First-principles data

Calculations on Be5Se2Te3 in I-4m2 with mBJ yield a hole effective mass (harmonic mean over directions) of 0.397 m₀.
Calculations on SrLi2O2 in I41/amd with DFT (PBEsol) (remark: doubtful) yield a hole effective mass (harmonic mean over directions) of 1.666 m₀.
Calculations on Cd2 Mg1 Se1 Te2 in Imm2 with revTPSS yield a hole effective mass (harmonic mean over directions) of 0.277 m₀.
With DFT (r2SCAN), we obtain for Ba2 Bi1 O6 Sc1 in Fm-3m (remark: doubtful) a hole effective mass (harmonic mean over directions) of 1.191 m₀.
With DFT (r2SCAN), we obtain for Mg4 O8 Si1 Sn1 in F-43m (remark: doubtful) a hole effective mass (harmonic mean over directions) of 3.500 m₀.
With DFT (PBEsol), we obtain for Cd1 Cl3 Fr1 in P6_3/mmc (remark: doubtful) a hole effective mass (harmonic mean over directions) of 1.335 m₀.
With DFT (PBEsol), we obtain for ordered SrTe0.25S0.75 in Pm-3m a hole effective mass (harmonic mean over directions) of 0.402 m₀, a G_VRH of 29.93 GPa, a modulus of elasticity (Hill average) of 73.95 GPa, a maximum zone-centre phonon frequency ω_max of the modelled cell of 194.8 1/cm, a ΔE_mix vs. Fm-3m SrS and Fm-3m SrTe of 84.30 meV atom⁻¹ and a Voigt-Reuss-Hill Poisson ratio ν_VRH of 0.235.
Calculations on Na1 Sb1 Te2 in R3m with OFR2 yield a hole effective mass (harmonic mean over directions) of 0.519 m₀.
With DFT (r2SCAN), we obtain for Cu1 Sc1 Te2 in R3m a hole effective mass (harmonic mean over directions) of 0.572 m₀.
With DFT (PBEsol), we obtain for Hf1 O8 Sr2 Zr2 in C2/m a hole effective mass (harmonic mean over directions) of 2.335 m₀, a G_VRH of 48.88 GPa, a modulus of elasticity (Hill average) of 128.5 GPa, a maximum zone-centre phonon frequency ω_max of the modelled cell of 647.1 1/cm, a ΔE_mix vs. C2/m Sr2Hf3O8 and C2/m Sr2Zr3O8 of -1.988 meV atom⁻¹ and a Voigt-Reuss-Hill Poisson ratio ν_VRH of 0.314.
Calculations on Ga1 H12 N1 Si3 in R3m with rVV10 (remark: doubtful) yield a hole effective mass (harmonic mean over directions) of 2.262 m₀.
Calculations on Mg2 O4 Zr1 in Imma with DFT (PBEsol) (remark: doubtful) yield a hole effective mass (harmonic mean over directions) of 1.780 m₀.